Calculated properties

| Crystal | System | Functional | net Bader charge on O in the ground state [e] | Shift in the QTAIM atomic charge of O from its value in the defect-free crystal [e] |
|---|---|---|---|---|
| α-quartz SiO2 | substitutional nitrogen on the oxygen site (N_O), charge -1, atom: O with 2 Si at 1.59 to 1.66 Å, 2.8 Å from the defect | r2SCAN | -1.62 | 0.00 |